Within r2SCAN+rVV10, C12H12Na2O14Rb2 (P-1) is found to have an electrons per atom (filled shells, O 2p) of 4.7 and a band centre from the valence band top (filled shells, O 2p) of -3.02 eV. rhombohedral Np2Ir3Zn (R-3m) was studied in r2SCAN, where its states at the Fermi level equals 0.78 per eV per atom. Within r2SCAN, monoclinic Pd4Pt3 (C2/m) is found to have a mean Bader basin volume (Pd) of 14.7 Å³ and a mean Bader basin volume (Pt) of 16.3 Å³. Within r2SCAN, orthorhombic SrPd5Ge3 (Cmcm) is found to have an interband ε2 (3 eV) of 9.9 and an interband ε2 (5 eV) of 5.6. Within r2SCAN+U shifted to the HSE06 gap, monoclinic ZnFeO(PO4) (Cc) is found to have a refractive index at 589 nm (perpendicular to the bc plane) of 1.80, a refractive index at 589 nm (along b) of 1.89 and a refractive index at 589 nm (along c) of 2.01. LaPuNI2Br (C2/m) was studied in r2SCAN+rVV10, where its electrons per atom (filled shells, Pu 5f) equals 5.2, its band centre from the valence band top (filled shells, Pu 5f) equals -0.91 eV, its electrons per atom (filled shells, N 2p) equals 3.9, its band centre from the valence band top (filled shells, N 2p) equals -2.72 eV, its electrons per atom (filled shells, I 5p) equals 5.2 and its band centre from the valence band top (filled shells, I 5p) equals -2.93 eV. C4H4ILiO5 (P21/c) was studied in r2SCAN+rVV10, where its bulk modulus equals 18 GPa. Within r2SCAN+rVV10, AuGeF6 (P-1) is found to have a bulk modulus of 35 GPa.